Simulation summary

According to r2SCAN, ScGaAl2N4 (P-42m) (+0.5% biaxial strain in the (001) plane) has a (001) out-of-plane strain of -0.613 %.
According to r2SCAN, stannite Cu2ZnGeSe4 (I-42m) (+1% biaxial strain in the (001) plane) has a (001) out-of-plane strain of -1.203 %.
At the PBEsol level, Co₃CuAl₂ (P4mm) (+3% isotropic strain within the (001) plane) shows a (001) out-of-plane strain of -4.107 %.
At the PBEsol level, CeScSi (I4/mmm) (-2% isotropic strain within the (001) plane) shows a (001) out-of-plane strain of 1.156 %.